Calculated properties

Crystal; System; Functional; Remark; Core-level Cu 2p3/2 binding energy (from the Fermi level, calibrated to one measured line) [eV]; Core-level Cu 2p3/2 binding-energy shift (relative to the substrate's own line) [eV]
bare (111)-oriented copper surface; "surface Cu atom (bonded to 9 Cu, and to Si of the adsorbate; level with the adsorbate-free surface's top heavy atom; Cu-Cu 2.47 to 2.55 Å, Cu-adsorbate Si 2.74 Å) beside the adsorbed product of the step SiMe3* → SiMe2* + Me* (earlier: SiMe3(NMe2) dissociates at its bond to NMe2), θ = 1.14 nm⁻²"; PBEsol ΔSCF on r²SCAN+rVV10 geometries; "its lab check passed, but had no case like this; the product may have lower forms"; 932.63; -0.19